First-principles data

When La₄SnSbO [Cmcm] is calculated with r2SCAN+rVV10, the number of electrons in occupied 2p states per O atom is 4.7 and the mean energy of the filled oxygen 2p states measured from the Fermi level is -5.10 eV.

We ran DFT (r2SCAN) on Gd₃Ni₆Al₂ [Im3̄m] and found that its number of electrons in occupied 5d states per Gd atom is 2.4, its mean energy of the filled gadolinium 5d states measured from the Fermi level is -2.53 eV, its number of electrons in occupied 4f states per Gd atom is 7.1, its mean energy of the filled gadolinium 4f states measured from the Fermi level is -4.99 eV, its number of electrons in occupied 3d states per Ni atom is 8.9 and its mean energy of the filled nickel 3d states measured from the Fermi level is -2.04 eV.

We ran r2SCAN+rVV10 on Cr₂(NH₃)₆(NH₂)₃I₃ [P6₃/mmc] and found that its number of electrons in occupied 3d states per Cr atom is 4.3, its normalized first moment of the occupied Cr 3d projected density of states about the VBM is -1.47 eV, its number of electrons in occupied 2p states per N atom is 4.3, its normalized first moment of the occupied N 2p projected density of states about the VBM is -5.54 eV, its number of electrons in occupied 1s states per H atom is 0.5 and its normalized first moment of the occupied H 1s projected density of states about the VBM is -7.20 eV.

We ran DFT (r2SCAN) on CaCoIrB₂ [I4̄m2] and found that its number of electrons in occupied 3d states per Co atom is 7.9, its mean energy of the filled cobalt 3d states measured from the Fermi level is -1.96 eV, its number of electrons in occupied 5d states per Ir atom is 7.9, its mean energy of the filled iridium 5d states measured from the Fermi level is -4.40 eV, its number of electrons in occupied 2p states per B atom is 2.6 and its mean energy of the filled boron 2p states measured from the Fermi level is -3.95 eV.

We ran r2SCAN+rVV10 on Cs₂Ni₂RhS₄ [Fmmm] and found that its number of electrons in occupied 5p states per Cs atom is 6.0, its mean energy of the filled cesium 5p states measured from the Fermi level is -9.24 eV, its number of electrons in occupied 3d states per Ni atom is 8.7, its mean energy of the filled nickel 3d states measured from the Fermi level is -2.08 eV, its number of electrons in occupied 4d states per Rh atom is 8.0 and its mean energy of the filled rhodium 4d states measured from the Fermi level is -2.61 eV.

We ran DFT (r2SCAN) on Cs₂Zn₃RhF₁₂ [R3̄m] and found that its number of electrons in occupied 2p states per F atom is 5.7 and its mean energy of the filled fluorine 2p states measured from the Fermi level is -3.57 eV.

We ran DFT (r2SCAN) on Ni₂PtCu₃ [R3̄m] and found that its number of electrons in occupied 3d states per Ni atom is 8.8, its mean energy of the filled nickel 3d states measured from the Fermi level is -1.85 eV, its number of electrons in occupied 5d states per Pt atom is 9.2, its mean energy of the filled platinum 5d states measured from the Fermi level is -3.61 eV, its number of electrons in occupied 3d states per Cu atom is 9.8 and its mean energy of the filled copper 3d states measured from the Fermi level is -2.72 eV.

When K₄Ag₃Cl₁₀ [I4/mmm] is calculated with r2SCAN+rVV10, the number of electrons in occupied 3p states per K atom is 6.0, the mean energy of the filled potassium 3p states measured from the Fermi level is -12.59 eV, the number of electrons in occupied 4d states per Ag atom is 9.5, the mean energy of the filled silver 4d states measured from the Fermi level is -3.70 eV, the number of electrons in occupied 3p states per Cl atom is 5.6 and the mean energy of the filled chlorine 3p states measured from the Fermi level is -2.42 eV.

When Pd7BiP2 [I4/mmm] is calculated with DFT (r2SCAN), the number of electrons in occupied 3p states per P atom is 3.5 and the mean energy of the filled phosphorus 3p states measured from the Fermi level is -5.45 eV.

When Rb2Cu2ZrSe4 [C2/m] is calculated with r2SCAN+rVV10, the number of electrons in occupied 4p states per Rb atom is 6.0, the mean energy of the filled rubidium 4p states measured from the Fermi level is -12.04 eV, the number of electrons in occupied 3d states per Cu atom is 9.8, the mean energy of the filled copper 3d states measured from the Fermi level is -2.40 eV, the number of electrons in occupied 4d states per Zr atom is 2.7 and the number of electrons in occupied 4p states per Se atom is 4.9.

We ran DFT (r2SCAN) on Sc₂RhPd₅ [Pbam] and found that its number of electrons in occupied 3d states per Sc atom is 1.7, its mean energy of the filled scandium 3d states measured from the Fermi level is -2.56 eV, its number of electrons in occupied 4d states per Rh atom is 8.4, its mean energy of the filled rhodium 4d states measured from the Fermi level is -2.03 eV, its number of electrons in occupied 4d states per Pd atom is 9.3 and its mean energy of the filled palladium 4d states measured from the Fermi level is -2.89 eV.

When HgAsS₂ [C2] is calculated with r2SCAN+rVV10, the number of electrons in occupied 5d states per Hg atom is 9.9, the normalized first moment of the occupied Hg 5d projected density of states about the VBM is -6.68 eV, the number of electrons in occupied 4s states per As atom is 1.8, the normalized first moment of the occupied As 4s projected density of states about the VBM is -10.39 eV, the number of electrons in occupied 4p states per As atom is 2.9 and the number of electrons in occupied 3p states per S atom is 4.7.

We ran DFT (r2SCAN) on Nb₃V₃Ir₂ [R32] and found that its number of electrons in occupied 4d states per Nb atom is 4.3, its mean energy of the filled niobium 4d states measured from the Fermi level is -2.59 eV, its number of electrons in occupied 3d states per V atom is 3.9, its mean energy of the filled vanadium 3d states measured from the Fermi level is -1.85 eV, its number of electrons in occupied 5d states per Ir atom is 7.8 and its mean energy of the filled iridium 5d states measured from the Fermi level is -3.79 eV.

When BaRh2In9 [P6/mmm] is calculated with DFT (r2SCAN), the number of electrons in occupied 5p states per In atom is 2.1 and the mean energy of the filled indium 5p states measured from the Fermi level is -3.43 eV.

When NbW₆Mo₃ [P2₁/m] is calculated with DFT (r2SCAN), the number of electrons in occupied 4d states per Nb atom is 4.3, the mean energy of the filled niobium 4d states measured from the Fermi level is -2.68 eV, the number of electrons in occupied 5d states per W atom is 4.9, the mean energy of the filled tungsten 5d states measured from the Fermi level is -2.95 eV, the number of electrons in occupied 4d states per Mo atom is 5.2 and the mean energy of the filled molybdenum 4d states measured from the Fermi level is -3.02 eV.

We ran r2SCAN+rVV10 on SrSn₂Se₄ [Pnma] and found that its number of electrons in occupied 5s states per Sn atom is 1.6, its normalized first moment of the occupied Sn 5s projected density of states about the VBM is -6.54 eV, its number of electrons in occupied 5p states per Sn atom is 1.8, its number of electrons in occupied 4p states per Se atom is 4.8 and its normalized first moment of the occupied Se 4p projected density of states about the VBM is -2.49 eV.

When Zr₈Ni₃Ag [P4/mmm] is calculated with DFT (r2SCAN), the number of electrons in occupied 4d states per Zr atom is 3.1, the mean energy of the filled zirconium 4d states measured from the Fermi level is -1.70 eV, the number of electrons in occupied 3d states per Ni atom is 8.8, the mean energy of the filled nickel 3d states measured from the Fermi level is -2.24 eV, the number of electrons in occupied 4d states per Ag atom is 9.7 and the mean energy of the filled silver 4d states measured from the Fermi level is -5.34 eV.

We ran r2SCAN+U on CaMnP₂O₇ (calcium manganese pyrophosphate) [P1̄] and found that its number of electrons in occupied 3d states per Mn atom is 5.2, its normalized first moment of the occupied Mn 3d projected density of states about the VBM is -1.85 eV, its number of electrons in occupied 3p states per P atom is 1.1, its normalized first moment of the occupied P 3p projected density of states about the VBM is -6.16 eV, its number of electrons in occupied 2p states per O atom is 5.1 and its normalized first moment of the occupied O 2p projected density of states about the VBM is -3.82 eV.

When C₁₃H₁₄O₂S₂ [P1̄] is calculated with r2SCAN+rVV10, the number of electrons in occupied 3p states per S atom is 3.8 and the normalized first moment of the occupied S 3p projected density of states about the VBM is -2.64 eV.

We ran DFT (r2SCAN) on BaSnF₄ (barium tetrafluorostannate) [Cmcm] and found that its number of electrons in occupied 5p states per Ba atom is 5.9, its normalized first moment of the occupied Ba 5p projected density of states about the VBM is -10.17 eV, its number of electrons in occupied 5s states per Sn atom is 1.7, its normalized first moment of the occupied Sn 5s projected density of states about the VBM is -3.05 eV, its number of electrons in occupied 5p states per Sn atom is 0.9 and its normalized first moment of the occupied Sn 5p projected density of states about the VBM is -2.83 eV.

When Sc₆Ni₂Ag [Immm] is calculated with DFT (r2SCAN), the number of electrons in occupied 3d states per Sc atom is 1.9, the mean energy of the filled scandium 3d states measured from the Fermi level is -1.32 eV, the number of electrons in occupied 3d states per Ni atom is 8.9, the mean energy of the filled nickel 3d states measured from the Fermi level is -2.29 eV, the number of electrons in occupied 4d states per Ag atom is 9.7 and the mean energy of the filled silver 4d states measured from the Fermi level is -5.24 eV.

When Li₃Cd₂IrO₆ [C2/m] is calculated with DFT (r2SCAN), the number of electrons in occupied 4d states per Cd atom is 9.9, the mean energy of the filled cadmium 4d states measured from the Fermi level is -7.76 eV, the number of electrons in occupied 5d states per Ir atom is 6.4, the mean energy of the filled iridium 5d states measured from the Fermi level is -4.41 eV, the number of electrons in occupied 2p states per O atom is 5.1 and the mean energy of the filled oxygen 2p states measured from the Fermi level is -3.59 eV.

When FeSiP6 [C2/m] is calculated with DFT (r2SCAN), the number of electrons in occupied 3d states per Fe atom is 7.1, the mean energy of the filled iron 3d states measured from the Fermi level is -2.24 eV, the number of electrons in occupied 3p states per Si atom is 2.6, the mean energy of the filled silicon 3p states measured from the Fermi level is -6.40 eV, the number of electrons in occupied 3p states per P atom is 3.4 and the mean energy of the filled phosphorus 3p states measured from the Fermi level is -4.95 eV.

We ran r2SCAN+rVV10 on FeSe2 [Cmce] and found that its number of electrons in occupied 3d states per Fe atom is 6.5, its mean energy of the filled iron 3d states measured from the Fermi level is -3.00 eV, its number of electrons in occupied 4p states per Se atom is 4.4 and its mean energy of the filled selenium 4p states measured from the Fermi level is -3.48 eV.